Relaxed structures from a DFT study of an As vacancy near the interface of pseudomorphic In0.5Al0.5As on In0.5Ga0.5As(001)

They can include metastable forms and reference structures, such as a clean host or a free molecule. Learned potentials proposed many of the starting structures, and made any amorphous part.

A periodic cell (Al24As95Ga24In48, charge -1), relaxed in r2SCAN:
191
Lattice="11.8138 0 0 0 11.8138 0 0 0 35.1779" pbc="T T T"
As 4.3 1.45 0.646
As 4.319 7.403 0.638
As 10.222 1.478 0.654
As 1.607 4.439 0.662
As 7.5 4.439 0.663
As 10.213 7.371 0.655
As 1.61 10.346 0.651
As 7.501 10.346 0.66
In 0.006 0.002 2.125
In 5.906 0.004 2.133
Ga 2.955 2.943 2.117
Ga 8.864 2.958 2.122
In 0 5.904 2.132
In 5.906 5.926 2.123
Ga 2.96 8.862 2.119
Ga 8.861 8.86 2.118
As 1.596 1.481 3.605
As 7.505 1.484 3.601
As 4.317 4.428 3.591
As 10.223 4.426 3.607
As 1.598 7.39 3.599
As 7.505 7.392 3.605
As 4.315 10.333 3.606
As 10.225 10.333 3.597
Ga 2.957 0 5.068
Ga 8.866 0.001 5.063
In 0.004 2.954 5.083
In 5.911 2.961 5.075
Ga 2.957 5.905 5.06
Ga 8.864 5.909 5.068
In 0.004 8.862 5.078
In 5.911 8.863 5.083
As 4.319 1.474 6.545
As 10.223 1.47 6.549
As 1.599 4.438 6.547
As 7.505 4.438 6.549
As 4.316 7.376 6.546
As 10.225 7.379 6.548
As 1.598 10.344 6.55
As 7.507 10.346 6.548
In 0.005 0.001 8.031
In 5.912 0.003 8.029
Ga 2.959 2.955 8.012
Ga 8.865 2.954 8.014
In 0.005 5.908 8.03
In 5.911 5.908 8.03
Ga 2.958 8.86 8.013
Ga 8.866 8.862 8.013
As 1.6 1.486 9.494
As 7.506 1.485 9.496
As 4.317 4.423 9.495
As 10.225 4.423 9.495
As 1.6 7.392 9.496
As 7.506 7.392 9.494
As 4.319 10.33 9.495
As 10.225 10.33 9.495
Ga 2.959 0.002 10.961
Ga 8.866 0 10.961
In 0.006 2.954 10.979
In 5.911 2.954 10.98
Ga 2.959 5.908 10.962
Ga 8.865 5.908 10.961
In 0.005 8.861 10.979
In 5.912 8.86 10.98
As 4.317 1.471 12.444
As 10.226 1.467 12.441
As 1.599 4.44 12.442
As 7.506 4.439 12.44
As 4.32 7.373 12.444
As 10.224 7.377 12.441
As 1.598 10.347 12.44
As 7.507 10.346 12.441
In 0.005 0 13.932
In 5.912 0 13.928
Ga 2.958 2.957 13.912
Ga 8.865 2.953 13.905
In 0.004 5.908 13.928
In 5.912 5.903 13.934
Ga 2.958 8.862 13.906
Ga 8.866 8.861 13.91
As 1.598 1.489 15.389
As 7.507 1.487 15.384
As 4.317 4.42 15.397
As 10.223 4.42 15.383
As 1.597 7.398 15.384
As 7.507 7.395 15.387
As 4.316 10.327 15.384
As 10.226 10.326 15.392
Ga 2.961 0.001 16.853
Ga 8.862 0.002 16.855
In 5.907 2.938 16.885
In 0.001 2.956 16.878
Ga 2.956 5.919 16.857
Ga 8.865 5.905 16.851
In 0.008 8.86 16.886
In 5.907 8.858 16.877
As 4.322 1.441 18.349
As 10.215 1.47 18.335
As 1.606 4.441 18.328
As 7.497 4.445 18.324
As 4.303 7.393 18.345
As 10.227 7.364 18.336
As 7.5 10.35 18.33
As 1.608 10.351 18.339
In 0.01 0.008 19.822
Al 2.967 2.955 19.79
Al 8.844 2.956 19.79
In 0.02 5.906 19.834
In 5.889 5.899 19.82
Al 2.966 8.892 19.833
Al 8.853 8.854 19.78
In 5.899 11.772 19.867
As 10.208 10.323 21.243
As 1.627 1.489 21.267
As 7.479 1.503 21.275
As 4.302 4.411 21.279
As 10.206 4.417 21.255
As 1.633 7.396 21.286
As 7.483 7.402 21.253
As 4.307 10.319 21.384
In 0.005 2.945 22.732
Al 8.832 5.909 22.697
In 0.011 8.876 22.733
Al 8.837 11.803 22.695
Al 2.981 0.097 22.832
In 5.872 2.942 22.815
Al 2.973 5.901 22.774
In 5.88 8.749 22.863
As 10.231 1.426 24.148
As 10.151 7.423 24.134
As 7.524 4.439 24.188
As 1.548 4.471 24.186
As 1.643 10.325 24.19
As 7.46 10.377 24.184
As 4.191 1.68 24.394
As 4.386 7.16 24.39
In 5.851 0.066 25.646
Al 8.886 2.925 25.585
In 11.729 5.952 25.597
Al 2.98 8.799 25.639
Al 8.819 8.885 25.622
In 0.01 11.786 25.641
Al 2.799 3.35 26.035
In 5.942 5.53 26.049
As 1.542 1.492 27.105
As 7.507 1.513 27.073
As 10.196 4.419 27.085
As 1.569 7.357 27.057
As 7.526 7.393 27.09
As 4.298 10.324 27.089
As 10.197 10.327 27.084
Al 2.814 5.452 28.101
In 5.935 3.379 28.156
Al 2.976 0.063 28.509
In 0.021 8.873 28.547
Al 8.813 11.801 28.529
In 11.733 2.905 28.59
Al 8.888 5.946 28.552
In 5.853 8.784 28.557
As 4.391 1.691 29.771
As 4.18 7.152 29.775
As 10.154 1.417 30.036
As 1.553 4.408 29.979
As 7.53 4.459 29.991
As 10.233 7.414 30.02
As 7.458 10.325 29.982
As 1.645 10.362 29.975
In 5.878 0.117 31.328
Al 2.982 8.763 31.317
Al 2.973 2.958 31.372
Al 8.834 2.951 31.45
In 5.864 5.929 31.381
Al 8.838 8.877 31.449
In 0.01 5.92 31.46
In 0.014 11.792 31.46
As 4.307 10.34 32.782
As 1.63 1.487 32.881
As 7.481 1.484 32.916
As 4.302 4.427 32.891
As 10.211 4.424 32.91
As 1.628 7.396 32.902
As 7.479 7.384 32.892
As 10.209 10.33 32.926
In 5.898 8.907 34.324
Al 2.964 11.786 34.312
Al 8.852 0.007 34.365
In 0.019 2.955 34.361
In 5.888 2.964 34.377
Al 2.967 5.905 34.356
Al 8.845 5.908 34.352
In 0.01 8.854 34.375

A periodic cell (Al24As95Ga24In48, charge -1), relaxed in r2SCAN:
191
Lattice="11.8138 0 0 0 11.8138 0 0 0 35.1779" pbc="T T T"
As 1.585 4.45 0.646
As 7.53 4.466 0.644
As 4.315 1.507 0.67
As 10.218 1.499 0.653
As 4.316 7.404 0.656
As 10.219 7.391 0.661
As 1.612 10.377 0.655
As 7.505 10.363 0.651
In 0.003 0.024 2.127
In 5.909 0.017 2.131
Ga 2.946 2.979 2.122
Ga 8.864 2.977 2.119
In 0.006 5.924 2.135
In 5.924 5.931 2.121
Ga 2.961 8.885 2.122
Ga 8.861 8.879 2.118
As 1.597 1.498 3.606
As 7.506 1.499 3.6
As 4.32 4.449 3.593
As 10.226 4.441 3.607
As 1.601 7.408 3.601
As 7.508 7.406 3.606
As 4.319 10.349 3.607
As 10.225 10.35 3.598
Ga 2.956 0.013 5.068
Ga 8.864 0.013 5.063
In 0.002 2.965 5.084
In 5.906 2.968 5.074
Ga 2.961 5.923 5.062
Ga 8.865 5.919 5.067
In 0.002 8.874 5.078
In 5.911 8.873 5.083
As 4.319 1.48 6.547
As 10.224 1.477 6.55
As 1.602 4.447 6.546
As 7.505 4.444 6.547
As 10.226 7.386 6.549
As 1.599 10.351 6.549
As 7.508 10.353 6.549
As 4.319 7.385 6.551
In 0.002 0.003 8.03
In 5.91 0.005 8.03
Ga 2.957 2.959 8.012
Ga 8.862 2.957 8.013
In 0.004 5.91 8.03
In 5.91 5.91 8.03
Ga 2.956 8.864 8.014
Ga 8.864 8.865 8.013
As 1.6 1.485 9.493
As 7.506 1.484 9.496
As 4.318 4.422 9.495
As 10.225 4.422 9.495
As 1.6 7.39 9.496
As 7.506 7.391 9.494
As 4.318 10.329 9.495
As 10.225 10.329 9.495
In 0.003 2.948 10.979
In 5.909 2.949 10.98
Ga 2.957 5.901 10.962
Ga 8.862 5.902 10.961
In 0.002 8.855 10.979
In 5.909 8.854 10.98
Ga 2.956 11.809 10.96
Ga 8.863 11.809 10.961
As 4.318 1.458 12.439
As 10.225 1.458 12.441
As 1.6 4.428 12.443
As 7.503 4.431 12.443
As 4.318 7.364 12.443
As 10.223 7.367 12.44
As 1.597 10.338 12.441
As 7.506 10.336 12.441
Ga 2.959 2.936 13.909
Ga 8.863 2.941 13.906
In 0 5.893 13.926
In 5.904 5.891 13.936
Ga 2.954 8.847 13.906
Ga 8.862 8.846 13.909
In 0 11.798 13.932
In 5.909 11.8 13.927
As 1.599 1.468 15.388
As 7.505 1.47 15.384
As 4.316 4.394 15.396
As 10.223 4.403 15.383
As 1.595 7.377 15.383
As 7.505 7.378 15.389
As 4.317 10.308 15.383
As 10.222 10.307 15.391
In 0.003 2.935 16.876
In 5.919 2.928 16.889
Ga 2.943 5.879 16.85
Ga 8.861 5.883 16.852
In 0 8.834 16.883
In 5.907 8.842 16.879
Ga 2.958 11.789 16.851
Ga 8.858 11.794 16.854
As 4.312 1.438 18.334
As 10.217 1.449 18.329
As 1.577 4.429 18.344
As 7.523 4.414 18.343
As 4.316 7.33 18.317
As 10.216 7.342 18.337
As 1.606 10.316 18.333
As 7.5 10.33 18.338
Al 2.958 2.941 19.783
Al 8.884 2.933 19.822
In 5.904 5.868 19.826
Al 2.953 8.797 19.781
Al 8.85 8.825 19.792
In 0.001 11.792 19.808
In 5.901 11.789 19.844
In 11.774 5.867 19.868
As 1.602 1.477 21.245
As 10.214 10.295 21.245
As 7.499 1.492 21.277
As 4.309 4.381 21.278
As 1.611 7.336 21.284
As 7.516 7.342 21.274
As 4.316 10.235 21.254
As 10.198 4.382 21.371
In 11.802 8.813 22.734
Al 2.948 11.754 22.651
Al 8.871 11.802 22.694
In 0.086 2.943 22.831
In 5.941 2.98 22.817
Al 8.759 5.847 22.841
Al 2.975 5.859 22.774
In 5.907 8.767 22.783
As 4.348 1.337 24.101
As 7.553 10.285 24.141
As 1.562 10.361 24.144
As 10.176 1.49 24.173
As 10.234 7.31 24.2
As 1.777 4.342 24.343
As 4.302 7.312 24.265
As 7.282 4.553 24.427
Al 8.782 2.978 25.619
Al 8.865 8.81 25.63
Al 2.938 8.897 25.58
In 5.972 11.749 25.617
In 11.762 11.809 25.633
In 0.051 5.843 25.671
Al 3.194 2.722 25.773
In 5.416 5.891 26.285
As 1.58 1.414 27.098
As 7.444 1.525 27.09
As 10.193 4.416 27.09
As 1.607 7.439 27.062
As 7.49 7.386 27.085
As 4.309 10.327 27.085
As 10.17 10.331 27.086
In 5.273 2.971 27.825
Al 3.223 6.125 28.401
Al 8.848 0.067 28.525
In 0.058 3.005 28.527
Al 8.777 5.871 28.547
In 5.98 8.928 28.563
In 11.778 8.859 28.556
Al 2.932 11.779 28.566
As 7.266 4.299 29.73
As 1.781 4.539 29.827
As 4.304 1.534 29.901
As 10.231 1.532 29.974
As 10.186 7.35 29.989
As 1.565 10.331 30.025
As 7.553 10.412 30.029
As 4.375 7.496 30.068
Al 8.757 3.023 31.304
In 5.912 0.103 31.409
Al 2.981 3.002 31.374
In 0.086 5.922 31.368
In 5.969 5.863 31.374
In 11.8 0.047 31.461
Al 2.954 8.915 31.489
Al 8.878 8.872 31.451
As 10.206 4.454 32.799
As 1.613 1.546 32.882
As 7.523 1.544 32.895
As 4.316 4.459 32.89
As 1.611 7.404 32.923
As 7.505 7.392 32.891
As 4.322 10.417 32.906
As 10.217 10.357 32.925
In 11.78 2.992 34.328
Al 8.891 5.929 34.322
In 5.906 8.887 34.348
Al 8.854 0.036 34.355
Al 2.955 0.061 34.359
In 5.907 2.991 34.368
Al 2.966 5.918 34.364
In 0.006 8.881 34.386

A periodic cell (Al24As95Ga24In48, charge -1), relaxed in r2SCAN:
191
Lattice="11.8138 0 0 0 11.8138 0 0 0 35.1779" pbc="T T T"
As 4.331 1.515 0.692
As 10.229 1.507 0.684
As 1.621 4.478 0.682
As 7.528 4.471 0.679
As 4.328 7.426 0.67
As 10.242 7.415 0.697
As 1.619 10.377 0.686
As 7.527 10.39 0.69
Ga 2.971 2.993 2.147
Ga 8.873 2.984 2.147
In 5.92 5.942 2.141
Ga 2.969 8.89 2.145
Ga 8.875 8.894 2.147
In 0.012 0.031 2.152
In 5.921 0.035 2.161
In 0.021 5.936 2.162
As 1.61 1.511 3.618
As 7.516 1.512 3.628
As 4.331 4.461 3.622
As 10.235 4.451 3.624
As 1.613 7.416 3.627
As 7.514 7.415 3.619
As 4.328 10.358 3.623
As 10.235 10.361 3.625
Ga 2.962 0.022 5.079
Ga 8.87 0.022 5.083
In 0.01 2.971 5.096
In 5.914 2.978 5.097
Ga 2.966 5.929 5.085
Ga 8.869 5.927 5.079
In 0.009 8.88 5.097
In 5.916 8.878 5.095
As 4.322 1.487 6.559
As 10.23 1.486 6.561
As 1.605 4.452 6.559
As 7.512 4.455 6.56
As 4.324 7.394 6.563
As 10.229 7.392 6.559
As 1.605 10.361 6.559
As 7.511 10.358 6.559
In 0.004 0.007 8.037
In 5.91 0.007 8.035
Ga 2.957 2.962 8.02
Ga 8.865 2.963 8.019
In 0.003 5.913 8.036
In 5.911 5.915 8.039
Ga 2.958 8.87 8.02
Ga 8.864 8.869 8.02
As 1.599 1.488 9.497
As 7.506 1.488 9.494
As 4.317 4.426 9.497
As 10.223 4.426 9.498
As 1.599 7.395 9.495
As 7.506 7.395 9.498
As 4.317 10.333 9.498
As 10.224 10.333 9.497
In 5.906 2.948 10.975
In 11.811 2.948 10.978
Ga 2.951 5.904 10.957
Ga 8.858 5.903 10.96
In -0.001 8.856 10.976
In 5.904 8.854 10.98
Ga 2.952 11.81 10.959
Ga 8.859 11.811 10.958
As 4.313 1.459 12.431
As 10.218 1.459 12.437
As 1.593 4.431 12.432
As 7.498 4.429 12.434
As 4.31 7.364 12.437
As 10.22 7.367 12.432
As 1.593 10.337 12.435
As 7.5 10.339 12.432
Ga 2.948 2.937 13.891
Ga 8.852 2.938 13.898
In 5.894 5.884 13.921
In 11.806 5.891 13.916
Ga 2.946 8.844 13.899
Ga 8.854 8.846 13.892
In 5.9 11.798 13.917
In 11.806 11.796 13.92
As 1.593 1.469 15.365
As 7.491 1.468 15.373
As 4.301 4.389 15.376
As 10.213 4.401 15.37
As 1.587 7.372 15.373
As 7.494 7.373 15.361
As 4.307 10.307 15.37
As 10.212 10.304 15.372
Ga 2.937 5.872 16.835
Ga 8.844 5.883 16.827
Ga 2.944 11.791 16.83
Ga 8.846 11.786 16.831
In 5.889 2.917 16.871
In 11.809 2.929 16.852
In 5.898 8.829 16.852
In 11.799 8.829 16.863
As 4.299 1.419 18.33
As 10.211 1.438 18.295
As 1.576 4.411 18.322
As 7.486 4.419 18.304
As 4.306 7.33 18.297
As 10.194 7.341 18.31
As 1.588 10.323 18.3
As 7.494 10.311 18.306
Al 8.845 2.919 19.746
Al 2.94 8.814 19.739
Al 2.939 2.92 19.778
In 5.893 5.875 19.814
In 11.767 5.861 19.811
Al 8.84 8.824 19.779
In 5.883 11.737 19.819
In 11.794 11.778 19.79
As 1.58 1.442 21.242
As 7.529 1.42 21.205
As 1.561 7.385 21.209
As 10.2 10.286 21.245
As 4.292 4.382 21.25
As 10.14 4.389 21.258
As 7.494 7.366 21.269
As 4.31 10.196 21.257
In 5.961 2.901 22.682
In 11.749 2.901 22.708
Al 2.914 5.918 22.664
In 11.788 8.822 22.749
Al 2.936 11.709 22.652
Al 8.849 11.76 22.72
Al 8.798 5.875 22.771
In 5.899 8.755 22.843
As 4.339 1.346 24.035
As 1.543 4.434 24.082
As 10.172 1.437 24.198
As 7.407 4.429 24.246
As 10.2 7.344 24.212
As 1.601 10.293 24.19
As 7.505 10.316 24.22
As 4.281 7.224 24.262
Al 3.129 3.027 25.353
In 0.051 0.036 25.65
Al 8.789 2.936 25.645
Al 2.974 8.803 25.647
In 5.931 0.039 25.682
In 5.145 5.043 25.656
In 0.024 5.878 25.673
Al 8.793 8.774 25.704
As 7.323 7.17 26.916
As 1.745 1.617 26.982
As 10.19 4.421 27.09
As 4.321 10.319 27.09
As 10.201 10.361 27.084
As 7.322 1.684 27.197
As 1.72 7.276 27.155
Al 3.002 0.079 28.486
Al 8.81 0.102 28.515
In 0.064 2.988 28.492
In 5.529 3.568 28.482
Al 8.804 5.977 28.483
In 6.006 8.808 28.461
In 0.047 8.869 28.539
Al 3.192 5.872 28.702
As 4.333 1.61 29.923
As 10.248 1.522 29.971
As 1.642 4.455 30.015
As 7.527 4.487 30.004
As 10.214 7.412 29.973
As 1.638 10.41 29.966
As 7.52 10.375 29.967
As 4.395 7.487 30.09
In 0.014 0.037 31.446
In 5.929 0.097 31.38
Al 8.883 3.002 31.43
In 0.016 5.964 31.445
Al 8.887 8.915 31.435
Al 2.965 2.961 31.472
In 5.985 5.961 31.514
Al 2.979 8.956 31.47
As 1.604 1.51 32.946
As 7.535 1.523 32.91
As 4.328 4.464 32.927
As 10.236 4.471 32.922
As 1.626 7.443 32.917
As 4.342 10.439 32.915
As 10.235 10.374 32.927
As 7.56 7.464 32.964
Al 2.972 0.05 34.398
Al 8.876 0.041 34.376
In 0.011 2.999 34.401
In 5.929 2.989 34.387
Al 2.975 5.949 34.375
Al 8.894 5.951 34.393
In 0.018 8.896 34.397
In 5.92 8.934 34.387

A periodic cell (Al24As95Ga24In48, net moment 1 μB), relaxed in r2SCAN:
191
Lattice="11.8138 0 0 0 11.8138 0 0 0 35.1779" pbc="T T T"
As 4.3 1.508 0.693
As 10.203 1.507 0.677
As 1.584 4.473 0.676
As 7.492 4.472 0.691
As 4.304 7.429 0.665
As 10.208 7.407 0.693
As 1.598 10.383 0.687
As 7.499 10.388 0.685
Ga 2.94 2.988 2.147
Ga 8.851 2.985 2.149
Ga 2.948 8.891 2.147
Ga 8.85 8.893 2.148
In 5.899 0.034 2.165
In 11.803 0.035 2.154
In 11.808 5.936 2.164
In 5.893 5.951 2.151
As 1.588 1.509 3.621
As 7.499 1.51 3.625
As 10.216 4.448 3.624
As 4.305 4.458 3.616
As 1.594 7.415 3.623
As 7.496 7.416 3.622
As 4.31 10.355 3.623
As 10.216 10.358 3.619
Ga 2.948 0.021 5.08
Ga 8.857 0.021 5.082
In 5.899 2.981 5.093
In 11.808 2.974 5.1
Ga 2.949 5.929 5.083
Ga 8.855 5.928 5.081
In 5.902 8.882 5.1
In 11.809 8.883 5.095
As 4.313 1.486 6.555
As 10.22 1.483 6.559
As 1.595 4.452 6.559
As 7.501 4.452 6.558
As 4.314 7.391 6.56
As 10.221 7.391 6.556
As 1.595 10.358 6.558
As 7.503 10.359 6.559
In 0 0.009 8.035
In 5.906 0.011 8.033
Ga 2.953 2.962 8.017
Ga 8.859 2.962 8.017
In -0.001 5.917 8.034
In 5.907 5.917 8.036
Ga 2.953 8.87 8.018
Ga 8.861 8.869 8.018
As 1.6 1.486 9.495
As 7.506 1.486 9.495
As 4.318 4.425 9.495
As 10.225 4.425 9.494
As 1.6 7.393 9.495
As 7.507 7.394 9.496
As 4.318 10.332 9.494
As 10.225 10.332 9.495
In 0.003 2.951 10.972
In 5.91 2.952 10.971
Ga 2.958 5.904 10.955
Ga 8.865 5.904 10.954
In 0.004 8.858 10.971
In 5.91 8.858 10.973
Ga 2.958 11.81 10.953
Ga 8.864 11.811 10.954
As 4.322 1.458 12.43
As 10.229 1.459 12.432
As 1.604 4.428 12.432
As 7.511 4.428 12.431
As 4.323 7.364 12.434
As 10.229 7.366 12.431
As 1.604 10.335 12.431
As 7.51 10.336 12.432
Ga 2.963 2.936 13.889
Ga 8.868 2.939 13.89
In 0.009 5.894 13.908
In 5.917 5.89 13.912
Ga 2.961 8.845 13.889
Ga 8.87 8.845 13.889
In 0.008 11.799 13.91
In 5.914 11.801 13.909
As 1.61 1.464 15.368
As 7.513 1.466 15.368
As 4.33 4.391 15.369
As 10.232 4.401 15.365
As 1.608 7.372 15.369
As 7.517 7.372 15.368
As 4.325 10.306 15.365
As 10.233 10.305 15.368
In 0.012 2.929 16.843
Ga 2.97 5.877 16.817
Ga 8.876 5.883 16.824
In 5.918 8.835 16.845
Ga 2.966 11.784 16.824
Ga 8.87 11.787 16.82
In 5.917 2.92 16.86
In 0.011 8.834 16.852
As 4.329 1.416 18.319
As 10.232 1.436 18.297
As 1.62 4.405 18.299
As 7.522 4.412 18.305
As 4.327 7.338 18.299
As 10.235 7.341 18.314
As 1.617 10.312 18.31
As 7.521 10.313 18.304
Al 2.969 2.912 19.754
Al 8.877 2.917 19.751
In 0.032 5.872 19.784
In 5.931 5.884 19.786
Al 2.97 8.811 19.758
Al 8.871 8.826 19.762
In 5.917 11.747 19.806
In 0.008 11.777 19.778
As 1.621 1.439 21.236
As 7.525 1.446 21.226
As 4.32 4.385 21.224
As 10.23 4.391 21.228
As 10.228 10.287 21.237
As 1.632 7.353 21.256
As 7.526 7.366 21.254
As 4.343 10.216 21.267
In 11.803 2.898 22.697
In 5.955 2.957 22.691
Al 3.013 5.878 22.704
Al 8.883 5.879 22.7
In 0.014 8.82 22.72
Al 2.965 11.719 22.658
Al 8.866 11.769 22.687
In 5.911 8.737 22.822
As 4.369 1.375 24.096
As 10.218 1.418 24.167
As 1.596 4.441 24.166
As 7.54 4.419 24.162
As 10.232 7.347 24.184
As 1.637 10.279 24.181
As 7.51 10.323 24.178
As 4.364 7.188 24.319
Al 2.69 2.615 25.297
Al 8.837 2.902 25.611
Al 2.993 8.784 25.646
Al 8.852 8.832 25.631
In 11.802 11.739 25.625
In 11.811 5.895 25.707
In 5.962 11.808 25.707
In 5.87 5.559 25.909
As 1.566 1.479 27.099
As 10.16 4.423 27.088
As 1.67 7.319 27.148
As 7.476 7.363 27.069
As 4.303 10.321 27.09
As 10.178 10.334 27.109
As 7.375 1.645 27.156
In 5.551 3.567 28.188
Al 2.999 0.041 28.542
Al 8.792 0.086 28.518
In 11.778 3.007 28.563
Al 8.834 5.951 28.564
In 0.027 8.869 28.566
In 5.926 8.863 28.561
Al 3.034 5.859 28.687
As 4.338 1.681 29.83
As 7.416 4.466 29.933
As 10.188 1.499 30
As 10.203 7.423 30.015
As 1.609 10.402 29.999
As 7.493 10.4 29.999
As 1.553 4.457 30.057
As 4.319 7.438 30.071
In 5.873 0.146 31.367
Al 2.952 2.967 31.441
Al 8.791 2.997 31.409
In 11.8 0.041 31.478
In 5.932 5.945 31.505
In 11.774 5.959 31.515
Al 2.948 8.935 31.485
Al 8.848 8.918 31.462
As 1.594 1.522 32.931
As 7.484 1.529 32.916
As 4.291 4.456 32.925
As 10.152 4.452 32.918
As 1.597 7.44 32.939
As 4.312 10.445 32.894
As 10.205 10.371 32.94
As 7.51 7.451 32.951
Al 2.944 0.049 34.394
Al 8.841 0.045 34.379
In 5.89 2.995 34.406
In 11.788 2.999 34.387
Al 2.948 5.942 34.386
Al 8.843 5.947 34.4
In 5.889 8.941 34.381
In 11.804 8.898 34.419

A periodic cell (Al24As95Ga24In48, net moment 1 μB), relaxed in r2SCAN:
191
Lattice="11.8138 0 0 0 11.8138 0 0 0 35.1779" pbc="T T T"
As 4.297 1.507 0.688
As 10.202 1.503 0.667
As 1.58 4.468 0.67
As 7.498 4.473 0.679
As 4.303 7.428 0.663
As 10.202 7.401 0.682
As 1.597 10.387 0.675
As 7.495 10.379 0.671
Ga 2.937 2.986 2.145
Ga 8.852 2.983 2.142
In 5.897 5.949 2.146
Ga 2.946 8.894 2.142
Ga 8.847 8.889 2.142
In 5.896 0.027 2.156
In 11.801 0.034 2.15
In 11.804 5.933 2.159
As 1.586 1.506 3.618
As 7.497 1.505 3.615
As 10.214 4.444 3.619
As 4.306 4.455 3.609
As 1.591 7.415 3.614
As 7.495 7.414 3.619
As 4.308 10.353 3.62
As 10.214 10.354 3.612
Ga 2.946 0.018 5.079
Ga 8.854 0.018 5.077
In 5.898 2.976 5.088
In 11.806 2.971 5.099
Ga 2.948 5.928 5.078
Ga 8.854 5.924 5.079
In 5.9 8.879 5.099
In 11.807 8.88 5.093
As 4.313 1.483 6.552
As 10.218 1.479 6.556
As 7.499 4.448 6.554
As 1.595 4.45 6.555
As 4.311 7.387 6.557
As 10.22 7.388 6.554
As 1.593 10.355 6.556
As 7.501 10.356 6.556
In 5.904 0.008 8.034
In 11.811 0.006 8.036
Ga 2.952 2.96 8.017
Ga 8.858 2.959 8.017
In 5.904 5.913 8.036
In 11.812 5.914 8.036
Ga 2.951 8.866 8.018
Ga 8.859 8.866 8.017
As 1.599 1.484 9.494
As 7.505 1.483 9.495
As 4.316 4.421 9.495
As 10.223 4.421 9.494
As 1.599 7.39 9.496
As 7.505 7.39 9.494
As 4.317 10.328 9.494
As 10.223 10.328 9.495
In 0.003 2.947 10.976
In 5.909 2.948 10.975
Ga 2.957 5.899 10.958
Ga 8.863 5.901 10.956
In 0.002 8.855 10.975
In 5.909 8.853 10.977
Ga 2.956 11.807 10.955
Ga 8.863 11.807 10.957
As 4.321 1.453 12.432
As 10.229 1.454 12.435
As 1.603 4.424 12.436
As 7.509 4.425 12.434
As 4.322 7.359 12.437
As 10.227 7.362 12.433
As 1.602 10.332 12.434
As 7.51 10.332 12.435
Ga 2.963 2.932 13.896
Ga 8.868 2.936 13.894
In 0.006 5.89 13.914
In 5.914 5.885 13.921
Ga 2.96 8.841 13.894
Ga 8.868 8.841 13.896
In 0.007 11.795 13.918
In 5.913 11.796 13.915
As 1.609 1.459 15.375
As 7.513 1.462 15.371
As 4.328 4.385 15.379
As 10.232 4.396 15.37
As 1.605 7.369 15.372
As 7.516 7.368 15.374
As 4.324 10.301 15.371
As 10.232 10.3 15.376
Ga 2.963 5.873 16.826
Ga 8.875 5.877 16.833
Ga 2.967 11.78 16.834
Ga 8.87 11.785 16.829
In 0.013 2.927 16.852
In 5.922 2.914 16.869
In 0.011 8.829 16.862
In 5.917 8.83 16.854
As 4.329 1.415 18.326
As 10.232 1.435 18.306
As 1.611 4.407 18.313
As 7.527 4.405 18.317
As 4.325 7.329 18.303
As 10.235 7.333 18.322
As 1.619 10.306 18.32
As 7.518 10.312 18.31
Al 2.972 2.917 19.764
Al 8.888 2.919 19.772
In 0.016 5.863 19.812
In 5.919 5.865 19.794
Al 2.972 8.799 19.769
Al 8.869 8.82 19.765
In 5.915 11.746 19.817
In 0.015 11.781 19.785
As 1.626 1.446 21.238
As 7.523 1.452 21.233
As 4.316 4.38 21.249
As 7.521 7.35 21.248
As 10.232 10.282 21.233
As 10.238 4.373 21.278
As 1.637 7.335 21.271
As 4.336 10.215 21.273
In 5.936 2.926 22.72
Al 2.991 5.853 22.75
Al 8.858 5.867 22.716
In 0.017 8.814 22.714
Al 2.97 11.74 22.666
Al 8.876 11.773 22.675
In 0.064 2.919 22.756
In 5.909 8.726 22.804
As 4.339 1.38 24.117
As 10.226 1.432 24.147
As 7.532 10.294 24.147
As 7.48 4.434 24.204
As 10.236 7.331 24.175
As 1.623 10.298 24.167
As 1.7 4.368 24.262
As 4.353 7.205 24.332
Al 8.847 2.911 25.582
In 0.003 5.829 25.641
Al 3.003 8.84 25.625
Al 8.866 8.825 25.615
In 5.957 11.781 25.618
In 11.812 11.773 25.62
Al 3.066 2.798 25.677
In 5.847 5.629 25.971
As 1.571 1.453 27.087
As 7.422 1.566 27.08
As 10.159 4.419 27.079
As 1.561 7.416 27.071
As 7.506 7.386 27.083
As 4.301 10.353 27.087
As 10.155 10.362 27.075
In 5.537 3.333 27.938
Al 8.8 0.074 28.525
In 11.78 2.964 28.51
In 5.937 8.906 28.521
Al 2.955 0.041 28.553
Al 8.813 5.916 28.566
In 11.759 8.924 28.57
Al 2.703 6.251 28.846
As 4.332 1.675 29.815
As 7.351 4.379 29.836
As 10.189 1.505 29.998
As 1.569 4.456 29.998
As 10.185 7.403 30.012
As 1.591 10.382 30.012
As 7.49 10.403 30.008
As 4.358 7.478 30.085
In 5.874 0.161 31.363
Al 2.983 2.987 31.427
Al 8.769 3.008 31.372
In 11.793 0.043 31.478
In 5.949 5.87 31.459
In 11.778 5.962 31.507
Al 2.94 8.949 31.507
Al 8.839 8.904 31.46
As 1.599 1.54 32.904
As 7.49 1.537 32.909
As 10.154 4.443 32.891
As 4.293 4.461 32.928
As 1.596 7.436 32.942
As 7.489 7.424 32.919
As 10.198 10.365 32.932
As 4.319 10.455 32.892
Al 8.838 0.042 34.371
Al 2.94 0.061 34.381
In 5.893 2.989 34.405
In 11.786 2.996 34.376
Al 2.946 5.942 34.391
Al 8.844 5.945 34.378
In 5.888 8.926 34.367
In 11.796 8.9 34.418
